Computed values

rev-vdW-DF2 predicts that HfCp adsorbed on Si-terminated HfSi(210) (axes b < c < a) has a nearest-neighbour Hf_ads–Si_surf distance of 2.54 Å, a nearest-neighbor distance from adsorbate Hf to surface Hf of 3.14 Å, a nearest-neighbour C_ads–Hf_surf distance of 2.86 Å, a longest Hf-C bond length in the adsorbate of 2.51 Å and a largest C-C bond length inside the adsorbate of 1.43 Å.